Task: estimate the DFT-r2SCAN result for an O vacancy plus added NH near the interface between amorphous SiO2 and the amorphous InGaZnO4 beneath it (within non-crystalline SiO2, 5.6 Å from interface no. 1) (remark: one site in one model; the same calculation in HSE06 missed its lab check).
Answer: Et − Ev (+1/0), a-InGaZnO4 0.46 eV

Task: estimate the DFT-HSE06 result for interstitial O near the interface of amorphous Al2O3 on amorphous InGaZnO4 (0.8 Å into the amorphous InGaZnO4 from interface 1, bonded to 1 O at charge +2, bonded to 1 Al + 1 Ga + 1 Zn at charge -2) (remark: one site in one model; this method missed its lab check).
Answer: Et − Ev (+2/+1), a-InGaZnO4 1.13 eV, depth of the (+2/+1) defect level below the conduction band edge of amorphous InGaZnO4 1.49 eV, Et − Ev (+2/+1), a-Al2O3 0.73 eV and depth of the (+2/+1) defect level below the conduction band edge of amorphous Al2O3 4.70 eV